Computed values

| Crystal | Symmetry | Functional | Remark | Density of states within about 0.2 eV of the Fermi energy [states/eV per atom] |
|---|---|---|---|---|
| SrGa<sub>3</sub>Si | #107 | BLYP | doubtful | 0.271 |
| L12 HfPt<sub>3</sub> | - | GW (G0W0@PBEsol) | - | 0.050 |